First-principles data

ZrPbS [P4/nmm], -4.5% biaxial strain in the (001) plane by PBE (remark: doubtful: it includes the strain energy of another functional's geometry) -> energy difference ΔE with respect to the unstrained lattice 110.8 meV atom⁻¹
ordered AlSe₀.₅S₀.₅ [Pmn2₁], +1% uniaxial strain along [001] by PBE -> energy difference ΔE with respect to the unstrained lattice 0.295 meV atom⁻¹, σ_uniaxial (tensile > 0) 0.386 GPa
ordered Ge₀.₂₅Si₀.₇₅O₂ [P-4], +3% uniaxial strain along [100], other dimensions held by PBEsol -> energy difference ΔE with respect to the unstrained lattice 2.818 meV atom⁻¹, σ_uniaxial (tensile > 0) 2.346 GPa
ordered Sn₀.₂₅Ge₀.₅Si₀.₂₅O₂ [P-1], +2% biaxial strain in the (001) plane, other dimensions held by CHGNet 0.3.0 (machine-learned potential) -> energy difference ΔE with respect to the unstrained lattice 10.15 meV atom⁻¹, mean biaxial stress (tension positive) 7.697 GPa